{"compound": "CrMoCN", "space_group": "P3m1", "system": "(11-20) surface, 5.6 Å film", "method": "BEEF-vdW", "remark": "doubtful: it includes the strain energy of another functional's geometry", "E_surf [J m⁻²]": 2.80}